{"compound": "GaAsP2", "space_group": "Cm", "system": "sheet, 1 layer", "method": "PBE+D3(BJ)", "ΔEf [eV per atom]": 0.14}
{"compound": "Nb3Ta3C2N4", "space_group": "Pm, No. 6", "method": "PW91", "remark": "doubtful: it includes the strain energy of another functional's geometry", "ΔEf [eV per atom]": -0.92}
{"compound": "V2HfH4", "space_group": "I4_1/a, No. 88", "method": "r²SCAN", "ΔEf [eV per atom]": -0.35}
{"compound": "ordered Hf0.75Ti0.25O2", "space_group": "C222, No. 21", "method": "GGA-PBE", "remark": "doubtful: it includes the strain energy of another functional's geometry", "ΔEf [eV per atom]": -3.45}
{"compound": "Sc2Ge2Sb2Te3Se5", "space_group": "Pm, No. 6", "method": "r²SCAN", "remark": "doubtful: it includes the strain energy of another functional's geometry", "ΔEf [eV per atom]": -0.71}
{"compound": "In6P4SbAs", "space_group": "C222, No. 21", "method": "r²SCAN", "ΔEf [eV per atom]": -0.33}
{"compound": "rock salt SnSb", "method": "PET-OMat-S (machine-learned potential)", "ΔEf [eV per atom]": 0.00}
{"compound": "Hf2Ti2C3N", "space_group": "R-3m", "method": "DFT-LDA", "remark": "doubtful: it includes the strain energy of another functional's geometry", "ΔEf [eV per atom]": -1.36}